{"compound": "Zn2Pd8Se", "space_group": "No. 123", "method": "r²SCAN", "mean atomic volume [Å³/atom]": 15}
{"compound": "Ru2NiTa3", "space_group": "No. 65", "method": "r²SCAN", "mean atomic volume [Å³/atom]": 15}
{"compound": "Ag4NaF5", "space_group": "No. 87", "method": "r²SCAN", "mean atomic volume [Å³/atom]": 14}
{"compound": "ordered Na0.75Li0.25F", "space_group": "No. 65", "method": "r²SCAN", "mean atomic volume [Å³/atom]": 11}
{"compound": "MoZrSi", "space_group": "No. 139", "method": "r²SCAN", "mean atomic volume [Å³/atom]": 17}
{"compound": "MgSn(CO3)2", "space_group": "R-3", "method": "r²SCAN", "mean atomic volume [Å³/atom]": 11}
{"compound": "AlMg2B6", "space_group": "No. 55", "method": "r²SCAN", "mean atomic volume [Å³/atom]": 9}
{"compound": "Mg2ZrIr2", "space_group": "Cmmm", "method": "r²SCAN", "mean atomic volume [Å³/atom]": 19}
{"compound": "Co4YSi2", "space_group": "No. 136", "method": "r²SCAN", "mean atomic volume [Å³/atom]": 13}
{"compound": "Rh2CoMgN", "space_group": "No. 123", "method": "r²SCAN", "mean atomic volume [Å³/atom]": 12}
{"compound": "Ga6YCa2", "space_group": "No. 191", "method": "r²SCAN", "mean atomic volume [Å³/atom]": 22}
{"compound": "Rb2CsCl3", "space_group": "No. 71", "method": "r²SCAN+rVV10", "mean atomic volume [Å³/atom]": 37}